First-principles data

According to harmonic transition-state theory on r2SCAN+rVV10//rev-vdW-DF2, the Langmuir–Hinshelwood step AlCl(a) + H(a) → Al(a) + HCl(a) on the (321) face of Mo (remark: the same calculation in rev-vdW-DF2 missed its lab check on barriers; no saddle, and the path may rise further) has a log10 of the forward reaction rate per site in s⁻¹ at unit coverages and 200 °C of -13.0, a log10 of the forward reaction rate per site in s⁻¹ at unit coverages and 300 °C of -8.2 and a log10 of the forward reaction rate per site in s⁻¹ at unit coverages and 400 °C of -4.8.
According to harmonic transition-state theory on r2SCAN+rVV10//rev-vdW-DF2, the reaction CHCHCHC(CH)CHC* + O* → CCHCHC(CH)CHC* + OH* on Ru(0001) (remark: the same calculation in rev-vdW-DF2 missed its lab check on barriers) has a log10 of the forward reaction rate per site in s⁻¹ at unit coverages and 200 °C of -3.4, a log10 of the forward reaction rate per site in s⁻¹ at unit coverages and 300 °C of -0.4, a log10 of the forward reaction rate per site in s⁻¹ at unit coverages and 400 °C of 1.6 and a common logarithm of the rate constant of the back reaction in s⁻¹ per site, at 300 °C and unit coverages of 2.9.
At the harmonic transition-state theory on optB88-vdW//rev-vdW-DF2 level, the reaction SiHCH3* → SiCH3* + H* on Si-terminated tetragonal MoSi2(112) (remark: the same calculation in rev-vdW-DF2 missed its lab check on barriers) shows a log10 k_fwd (s⁻¹) at 200 °C of 6.3, a log10 k_fwd (s⁻¹) at 300 °C of 7.4 and a log10 k_fwd (s⁻¹) at 400 °C of 8.3.
At the harmonic transition-state theory on optB88-vdW//rev-vdW-DF2 level, the decomposition of surface-bound CCHCHCCHO to surface-bound CCHCHCCO and hydrogen adatom on Rh(211) (remark: the same calculation in rev-vdW-DF2 missed its lab check on barriers) shows a log10 k_fwd (s⁻¹) at 200 °C of 4.9, a log10 k_fwd (s⁻¹) at 300 °C of 6.4, a log10 k_fwd (s⁻¹) at 400 °C of 7.4 and a common logarithm of the rate constant of the back reaction in s⁻¹ per site, at 300 °C and unit coverages of 4.2.
According to harmonic transition-state theory on RPBE//rev-vdW-DF2, scission of surface-bound Ir(C2H5)Cl2 into surface-bound IrCl2 and C2H5 on Ir(111) (remark: only an estimate, as no saddle converged) has a log10 k_fwd (s⁻¹) at 200 °C of 7.2, a log10 k_fwd (s⁻¹) at 300 °C of 8.1 and a log10 k_fwd (s⁻¹) at 400 °C of 8.8.
According to harmonic transition-state theory on rev-vdW-DF2, the reaction CH3NH2* → CH3NH* + H* on Si-terminated C49-TiSi2(021) (axes a < c < b) (remark: this method missed its lab check on barriers) has a log10 k_fwd (s⁻¹) at 200 °C of 7.6, a log10 k_fwd (s⁻¹) at 300 °C of 8.4, a log10 k_fwd (s⁻¹) at 400 °C of 8.9, a common logarithm of the rate constant of the back reaction in s⁻¹ per site, at 300 °C and unit coverages of 0.0 and a log10 of the reactive sticking coefficient at 300 °C of -0.2.
At the harmonic transition-state theory on r2SCAN+rVV10//rev-vdW-DF2 level, the reaction SiH4* → SiH3* + H* on Ni-terminated δ-Ni2Si(100) (axes b < a < c) precovered with 1.9 (EtCp) per nm² (simulation cell of 1.57 nm² in the surface plane) (remark: the same calculation in rev-vdW-DF2 missed its lab check on clean surfaces' barriers; it may split as it lands) shows a log10 k_fwd (s⁻¹) at 200 °C of 12.9, a log10 k_fwd (s⁻¹) at 300 °C of 13.0 and a log10 k_fwd (s⁻¹) at 400 °C of 13.1.
According to harmonic transition-state theory on optB88-vdW//rev-vdW-DF2, the reaction Co(CH3NC(CH3)NCH2)(Me-amd)* → Co(Me-amd)* + CH3NC(CH3)NCH2* on Co(0001) (Me-amd: N,N'-dimethylacetamidinate) (remark: the same calculation in rev-vdW-DF2 missed its lab check on barriers) has a log10 k_fwd (s⁻¹) at 200 °C of 4.9, a log10 k_fwd (s⁻¹) at 300 °C of 6.6, a log10 k_fwd (s⁻¹) at 400 °C of 7.7 and a common logarithm of the rate constant of the back reaction in s⁻¹ per site, at 300 °C and unit coverages of 4.2.
According to harmonic transition-state theory on rev-vdW-DF2, the reaction OH* → H* + O* on Al-terminated RuAl(100) precovered with 20.5 O per nm² (simulation cell of 1.07 nm² in the surface plane) (remark: this method missed its lab check on clean surfaces' barriers; the surface itself rearranges; the layer rearranges into a higher form than its reference, and a lower one may exist; an adsorbed state may be short-lived; the layer has a lower arrangement that the search missed; the barrier may be too high, as the path starts above the reactants' lowest state; the saddle has no imaginary mode on a rigid slab; may include a further rebuilding of the surface) has a log10 k_fwd (s⁻¹) at 200 °C of -15.6, a log10 k_fwd (s⁻¹) at 300 °C of -10.5 and a log10 k_fwd (s⁻¹) at 400 °C of -7.0.
At the harmonic transition-state theory on optB88-vdW//rev-vdW-DF2 level, the reaction BC* → B* + C* on Al-terminated θ-CuAl2(001) (remark: the same calculation in rev-vdW-DF2 missed its lab check on barriers; the saddle has no imaginary mode on a rigid slab; the barrier may be too low, as DFT didn't follow the whole path) shows a log10 k_fwd (s⁻¹) at 200 °C of -6.2, a log10 k_fwd (s⁻¹) at 300 °C of -2.8, a log10 k_fwd (s⁻¹) at 400 °C of -0.5 and a common logarithm of the rate constant of the back reaction in s⁻¹ per site, at 300 °C and unit coverages of 2.2.
According to harmonic transition-state theory on optB88-vdW//rev-vdW-DF2, SiBr₃(a) → SiBr₂(a) + Br(a) on the Si-terminated (10-12) face of TaSi₂ (remark: the same calculation in rev-vdW-DF2 missed its lab check on barriers) has a log10 k_fwd (s⁻¹) at 200 °C of 11.0, a log10 k_fwd (s⁻¹) at 300 °C of 11.3, a log10 k_fwd (s⁻¹) at 400 °C of 11.5 and a common logarithm of the rate constant of the back reaction in s⁻¹ per site, at 300 °C and unit coverages of 8.6.
According to harmonic transition-state theory on RPBE//rev-vdW-DF2, the reaction Ti(NH3)CpCl3* → TiCpCl3* + NH3* on N/Ti-terminated TiN(100) has a log10 k_fwd (s⁻¹) at 200 °C of 9.3, a log10 k_fwd (s⁻¹) at 300 °C of 10.0, a log10 k_fwd (s⁻¹) at 400 °C of 10.4 and a common logarithm of the rate constant of the back reaction in s⁻¹ per site, at 300 °C and unit coverages of 6.6.